{"formula": "Sr2Fe3O3Se2", "sg": "Pbam", "case": "(110) face, top layer a half layer of Fe, then Se, from the bulk band edges", "xc": "DFT (r2SCAN)", "ionization potential [eV]": 4.23}
{"formula": "Ruddlesden-Popper barium orthostannate", "case": "(001) face, top layer O, then Ba", "xc": "DFT (r2SCAN)", "height of occupied surface states above the valence-band maximum (VBM) [eV]": 0.16, "depth of empty surface states below the conduction band minimum [eV]": 0.19, "directionally averaged tensile surface stress [N/m]": 1.4}
{"formula": "Zn3P2S8", "sg": "P-4n2", "case": "iron substitutional on zinc, site 4h at 0 0.5 0.02", "xc": "r2SCAN with HSE06 band edges", "remark": "further charges may be stable", "zero-phonon line (ZPL) for hole capture at q = -1 [eV]": 2.47, "Franck–Condon relaxation energy on hole trapping by the -1 charge state [eV]": 0.24, "average vibrational quantum for hole capture by a center of charge -1 [meV]": 45, "lower limit of the Huang-Rhys parameter for hole capture at q = -1": 5.2, "classical NMP hole-capture barrier (initial charge state -1) [eV]": 5.25, "PL band maximum ħω_max for radiative capture of a VBM hole in charge state -1 [eV]": 2.23}
{"formula": "In3AlN4", "sg": "Cm", "case": "nitrogen vacancy, site 2a at 0.43 0 0.1, in equilibrium with the phases into which the crystal would decompose", "xc": "r2SCAN with HSE06 band edges", "remark": "further charges may be stable", "formation energy at the VBM for charge state +1 [eV]": -0.73, "formation energy at the VBM for charge state 0 [eV]": 0.67}